DFT results

HSE06 run on Ti₃WAl₂C₂ (space group P3m1) finished: average DOS within approximately ±0.2 eV of the Fermi level = 0.247 states/eV per atom
LDA (VWN) run on ScAg₈ (space group I4/mmm) finished: average DOS within approximately ±0.2 eV of the Fermi level = 0.463 states/eV per atom
HISS run on RuIrCo₃ (space group Imm2), (010)-oriented surface, 5.3 Å thick finished: average DOS within approximately ±0.2 eV of the Fermi level = 0.323 states/eV per atom, spin polarization ratio near the Fermi energy = -22.23 %, largest on-site spin moment = 2.249 μB
r²SCAN run on Ta₃Mo₂Fe (space group P4/mmm), (110)-oriented surface, 8.9 Å thick finished: average DOS within approximately ±0.2 eV of the Fermi level = 0.759 states/eV per atom, spin polarization ratio near the Fermi energy = 2.82 %, largest on-site spin moment = 2.343 μB
r²SCAN run on NiAu₅In₄ (space group C2/m), (010)-oriented surface, 8.0 Å thick finished: average DOS within approximately ±0.2 eV of the Fermi level = 0.366 states/eV per atom
PBEsol run on Ti₂Ta (space group P6/mmm), (101̄1)-oriented surface, 9.1 Å thick (remark: doubtful: the cells may differ in a second way, such as a distortion that only some of them made, so their differences needn't come from the stated change) finished: average DOS within approximately ±0.2 eV of the Fermi level = 1.848 states/eV per atom
r²SCAN run on V₂PdAgS₄ (space group P3̄m1), (112̄0)-oriented surface, 4.7 Å thick finished: average DOS within approximately ±0.2 eV of the Fermi level = 0.700 states/eV per atom
HSE06 run on PdNiSn₄ (space group P2₁/c), (010)-oriented surface, 7.0 Å thick (remark: doubtful: the cells may differ in a second way, such as a distortion that only some of them made, so their differences needn't come from the stated change) finished: average DOS within approximately ±0.2 eV of the Fermi level = 0.200 states/eV per atom
PBEsol run on TiWO3 (space group C2/m), (100) surface, 10.4 Å film finished: average DOS within approximately ±0.2 eV of the Fermi level = 0.545 states/eV per atom
LDA run on SiTe (space group P3̄m1), two-dimensional (2D) nanosheet, 4-layer finished: average DOS within approximately ±0.2 eV of the Fermi level = 0.111 states/eV per atom
TASK run on Na2IrO4 (space group C2/m), (001) surface, 10.4 Å film finished: average DOS within approximately ±0.2 eV of the Fermi level = 0.540 states/eV per atom, spin polarization ratio near the Fermi energy = 100 %, largest on-site spin moment = 0.488 μB
r²SCAN run on Mg5La2Sc (space group I4/mmm), (100) surface, 12.5 Å film (remark: doubtful: the cell's symmetry or starting geometry may have kept it from a lower structure) finished: average DOS within approximately ±0.2 eV of the Fermi level = 0.964 states/eV per atom
optB88-vdW run on La₂RuSi (space group R3m), (112̄0)-oriented surface, 6.3 Å thick finished: average DOS within approximately ±0.2 eV of the Fermi level = 0.869 states/eV per atom
PBEsol run on Pt₄AuCu (space group P4/mmm), (110)-oriented surface, 5.9 Å thick finished: average DOS within approximately ±0.2 eV of the Fermi level = 1.268 states/eV per atom
r²SCAN run on V3W2Mo3 (space group Immm), (010) surface, 10.9 Å film finished: average DOS within approximately ±0.2 eV of the Fermi level = 0.686 states/eV per atom
r²SCAN run on Zr₁₀Ga₆N (space group P3̄1m), (101̄1)-oriented surface, 8.7 Å thick finished: average DOS within approximately ±0.2 eV of the Fermi level = 0.879 states/eV per atom